Task: estimate the N12 result for Cd replacing Ga in GaRh2CaGe [I4mm, #107] (1 out of 5).
Answer: N(E) within ~0.4 eV of EF 0.427 states/eV per atom

Q: What does optPBE-vdW give for AuNbTa [P4/nmm, #129]?
A: The N(E) within ~0.4 eV of EF is 0.731 states/eV per atom.

Task: estimate the HSE12s result for a neutral Ti-site vacancy (site 2 of 3) in Ti5Se8 [C2/m, #12] (26-atom simulation cell).
Answer: N(E) within ~0.4 eV of EF 0.253 states/eV per atom

Task: estimate the r2SCAN+SOC result for Ti3TaC4 [Pm-3m, #221].
Answer: N(E) within ~0.4 eV of EF 0.238 states/eV per atom

Q: What does OFR2 give for Fe substituting for Pd in PtPd6Ag [Fm-3m] (1 in 24) (remark: doubtful)?
A: The N(E) within ~0.4 eV of EF is 1.226 states/eV per atom and the cell spin magnetic moment is 8.457 Bohr magnetons.

Q: What does HSE12s give for a neutral Al-site vacancy in Al2Au4Mn [I4/mmm, #139] (28-atom simulation cell)?
A: The N(E) within ~0.4 eV of EF is 0.313 states/eV per atom, the electron spin polarization in an energy window around EF is -0.90 % and the highest spin magnetic moment among all atomic sites is 4.484 Bohr magnetons.

Task: estimate the r2SCAN+rVV10 result for Sc2FeSi2 [Immm, #71].
Answer: N(E) within ~0.4 eV of EF 0.592 states/eV per atom

Q: What does LDA give for a neutral Cu-site vacancy (site 3 of 3) in Al2Cu3Ag [P3m1, #156] (54-atom simulation cell)?
A: The N(E) within ~0.4 eV of EF is 0.300 states/eV per atom.

Q: What does r2SCAN give for a neutral Fe vacancy in Fe4Cu3CdO12 [Im-3] (40-atom cell)?
A: The N(E) within ~0.4 eV of EF is 0.238 states/eV per atom, the electron spin polarization in an energy window around EF is -39.85 %, the cell spin magnetic moment is 22.19 Bohr magnetons and the highest spin magnetic moment among all atomic sites is 3.836 Bohr magnetons.

Task: estimate the PBEsol result for neutral interstitial O in PtNb2Si2 [C2/m, #12] (30-atom simulation cell) (remark: doubtful: the average over energy may be far from the value at the Fermi level itself, and can even change the other way).
Answer: N(E) within ~0.4 eV of EF 0.458 states/eV per atom

Q: What does HSE06 give for Cu replacing Mg in antiperovskite Co3MgC [Pm-3m, #221] (Cu doping level: 25%) (remark: doubtful: the run may have ended in a false, metastable or unconverged electronic or spin state)?
A: The N(E) within ~0.4 eV of EF is 0.346 states/eV per atom, the electron spin polarization in an energy window around EF is -48.65 %, the cell spin magnetic moment is 20.92 Bohr magnetons and the highest spin magnetic moment among all atomic sites is 1.834 Bohr magnetons.

Q: What does r2SCAN give for Cd2Ge [Fm-3m, #225]?
A: The N(E) within ~0.4 eV of EF is 0.207 states/eV per atom.

Q: What does r2SCAN give for Zr5HfP2As2 [Cm, #8]?
A: The N(E) within ~0.4 eV of EF is 0.544 states/eV per atom and the energy relative to the composition-weighted average of Hf3PAs and Zr3PAs in their Cmcm forms is 3.790 meV per atom.

Task: estimate the r2SCAN result for P replacing S (next to 2 Hf and 1 V) in VZrHf2S8 [P2/m, #10] (1 out of 16).
Answer: N(E) within ~0.4 eV of EF 0.154 states/eV per atom, electron spin polarization in an energy window around EF 50.12 %, cell spin magnetic moment 1.011 Bohr magnetons and highest spin magnetic moment among all atomic sites 1.145 Bohr magnetons

Task: estimate the r2SCAN result for Pb replacing Mg in InZr2Mg [P4/mmm, #123] (1 out of 8).
Answer: N(E) within ~0.4 eV of EF 0.757 states/eV per atom

Task: estimate the HSE06 result for Cu2Pd5Mo [Fmmm, #69].
Answer: N(E) within ~0.4 eV of EF 0.497 states/eV per atom

Task: estimate the SOGGA11 result for WC-type ZrTe.
Answer: N(E) within ~0.4 eV of EF 0.316 states/eV per atom

Q: What does PBEsol give for SnIn2Co2Sb [Cm, #8]?
A: The N(E) within ~0.4 eV of EF is 0.717 states/eV per atom.

Task: estimate the r2SCAN+rVV10 result for Cu replacing In (6-fold site) in In3Se4 [R-3m, #166] (1 out of 12) (remark: doubtful).
Answer: N(E) within ~0.4 eV of EF 0.131 states/eV per atom

Q: What does LDA give for a neutral La-site vacancy in Al4Nb2La [I4/mmm, #139] (28-atom simulation cell)?
A: The N(E) within ~0.4 eV of EF is 0.710 states/eV per atom.

Q: What does r2SCAN+SOC give for a neutral Pt-site vacancy (site 2 of 2) in Al2CuPt2MnTi2 [P-4m2, #115] (32-atom simulation cell)?
A: The N(E) within ~0.4 eV of EF is 0.382 states/eV per atom.

Q: What does HSEsol give for a neutral H interstitial in NiAs-type AlP [P63/mmc] (48-atom cell)?
A: The N(E) within ~0.4 eV of EF is 0.068 states/eV per atom.

Task: estimate the r2SCAN-L result for CaAu5GaGe [Imm2].
Answer: N(E) within ~0.4 eV of EF 0.357 states/eV per atom

Task: estimate the PBEsol result for Zr5HfN6 [P-6m2, #187].
Answer: N(E) within ~0.4 eV of EF 0.252 states/eV per atom